Calculated properties

compound  space group  system  experiment  functional  remark  result
fcc nickel(110)  -  outermost layer Ni, subsurface Ni  -  DFT-r2SCAN  -  outer atoms move out from slab middle (Ni) -0.09 Å
EuAuIn intermetallic  Pnma, No. 62  neutral vacancy on the Au sublattice, Au-rich growth conditions  -  DFT-r2SCAN  -  unrelaxed formation energy 1.95 eV; change of net moment 0.2 μB
CaMnBi2  P4/nmm  dilute Al solute  -  r2SCAN+rVV10  it replaces Mn  heat of solution at saturation 0.96 eV; change of volume 2.0 Å³ per solute atom
LaBiAl$_{2}$O$_{6}$ (lanthanum bismuth aluminum oxide)  Imm2, No. 44  (110) surface, outermost layer Bi$_{0.5}$O$_{1.5}$ (out of BiO$_{2}$), subsurface Al  -  DFT-r2SCAN  -  outer atoms move out from slab middle (Bi) 0.13 Å
X2 phase yttrium orthosilicate  -  native Si interstitial, in the growth regime where the defect forms most readily  -  r2SCAN with HSE06 band edges  -  formation energy with Fermi level at valence band top (charge -2) 14.93 eV
niobium pentoxide  P1, No. 1  Mo-for-Nb substitution, Wyckoff position 1a (0.71, 0.47, 0.0)  -  r2SCAN with HSE06 band edges  further charges may be stable; Its formation energy is below zero at every Fermi level, so either the crystal takes up this defect in bulk, or a competing phase that would limit it isn't listed  unpaired electrons (charge +1) 0.00; unpaired electrons (charge 0) 1
Li8PtO6  R-3  (0001) surface, ending in 3 Li over 3 O  -  DFT-r2SCAN  -  outer atoms move out from slab middle (Li) -0.03 Å
InP$_{0.933}$N$_{0.067}$  P6$_{3}$mc, No. 186  statistically disordered mixed crystal  -  DFT-HSE06  -  calculated band gap 1.04 eV
ordered Mg$_{0.75}$Hg$_{0.25}$S  P-43m, No. 215  vacancy on the Hg sublattice  -  r2SCAN with HSE06 band edges  further charges may be stable  transition level above valence band (+3/+2) 0.19 eV; transition level below conduction band (+3/+2) 2.79 eV; transition level above valence band (-1/-2) 1.86 eV; transition level below conduction band (-1/-2) 1.11 eV
ScFe$_{6}$Ge$_{6}$ (scandium iron germanide)  P6/mmm, No. 191  (0001) surface, outermost layer half a plane of Ge, subsurface Ge  -  DFT-r2SCAN  -  tensile surface stress averaged over directions 2.5 N/m
alpha-quartz silica  P3$_{2}$21, No. 154  complex of a C-for-O substitution and a Zr-for-Si substitution  -  DFT-HSE06  C_O–Zr_Si(-2) has rearranged away from the named sites  binding energy (positive if they attract) (C_O(-2) + Zr_Si(0) → C_O–Zr_Si(-2)) 1.25 eV
ScWN$_{3}$ (scandium tungsten nitride)  P2$_{1}$/m, No. 11  native N interstitial  -  r2SCAN with HSE06 band edges  further charges may be stable  zero phonon line (electron capture at charge +3) 1.47 eV; relaxation energy (electron capture at charge +3) 0.77 eV; mean phonon energy (electron capture at charge +3) 76 meV; lower bound on the Huang Rhys factor (electron capture at charge +3) 10.1; classical barrier to nonradiative capture (electron capture at charge +3) 0.16 eV; emission peak if radiative (electron capture at charge +3) 0.70 eV
Ca$_{2}$PdO$_{4}$ (calcium palladium oxide)  Pbam, No. 55  N-for-O substitution, 4g site at fractional coordinates 0.21, 0.05, 0, in equilibrium with the competing phases the host would decompose into  -  r2SCAN with HSE06 band edges  -  formation energy with Fermi level in mid gap 3.96 eV
tritin tetroxide  P2$_{1}$/c, No. 14  vacancy on the O sublattice, 4e site (0.23, 0.68, 0.5)  -  r2SCAN+rVV10 with HSE06 band edges  further charges may be stable  zero phonon line (electron capture at charge +1) 1.64 eV; relaxation energy (electron capture at charge +1) 0.73 eV; mean phonon energy (electron capture at charge +1) 37 meV; classical barrier to nonradiative capture (electron capture at charge +1) 0.28 eV; emission peak if radiative (electron capture at charge +1) 0.91 eV; emission width at 300 K (electron capture at charge +1) 0.49 eV
Zn$_{2}$Mo$_{3}$O$_{8}$ (zinc molybdenum oxide)  P6$_{3}$mc, No. 186  (11-20) surface, outermost layer O, subsurface half a plane of O and Mo, from the bulk band edges  Zn2Mo3O8 (P63mc): electron affinity 4.4 eV (film)  r2SCAN+U  -  electron affinity 3.60 eV
CaGaSn  P63/mmc  (10-10) surface, ending in half a plane of Ca over GaSn  -  DFT-r2SCAN  -  tensile surface stress averaged over directions 1.3 N/m